Simulation summary

tetragonal Nb-Cu compound Nb5Cu [No. 123], (110) facet, 9.3 Å thick layer; DFT (LDA); electronic DOS in a window of about ±0.2 eV centered on the Fermi energy 1.101 states/eV per atom
rhombohedral Sc-Ir-Co-Ni compound Sc4IrCoNi2 [No. 166], (11-20) facet, 4.4 Å thick layer; DFT-HSE06; electronic DOS in a window of about ±0.2 eV centered on the Fermi energy 0.613 states/eV per atom
tetragonal Hf-Cu-Zn compound Hf4CuZn3 [No. 123]; DFT-PBEsol; electronic DOS in a window of about ±0.2 eV centered on the Fermi energy 0.780 states/eV per atom; G_VRH 39.64 GPa; Young's modulus (Voigt–Reuss–Hill average) 108.0 GPa; single-crystal elastic constant C11 154.1 GPa; single-crystal elastic constant C12 115.1 GPa; single-crystal elastic constant C13 120.4 GPa
cubic Rh-Co compound RhCo3 [No. 221], (311) facet, 4.3 Å thick layer; BLYP; electronic DOS in a window of about ±0.2 eV centered on the Fermi energy 1.266 states/eV per atom; spin polarization near the Fermi level -63.63 %; maximum local spin moment 1.927 μB
LaZn2As2 (lanthanum zinc arsenide), (10-11) film, approximately 10 Å thick, indexed in the ordered unit cell, with Li on the outermost Zn sites; DFT-PBEsol; electronic DOS in a window of about ±0.2 eV centered on the Fermi energy 0.210 states/eV per atom
tetragonal MnCoCdSi (manganese cobalt cadmium silicide) [No. 99], (110) facet, 5.8 Å thick layer; r2SCAN+rVV10; electronic DOS in a window of about ±0.2 eV centered on the Fermi energy 0.617 states/eV per atom; spin polarization near the Fermi level -20.85 %; maximum local spin moment 3.664 μB
tetragonal Sc2Ge (scandium germanide) [No. 129], (001) facet, 22.3 Å thick layer; vdW-DF3-opt2; electronic DOS in a window of about ±0.2 eV centered on the Fermi energy 0.732 states/eV per atom
tetragonal AuSn5P4 (gold tin phosphide) [No. 139]; BEEF-vdW; electronic DOS in a window of about ±0.2 eV centered on the Fermi energy 0.401 states/eV per atom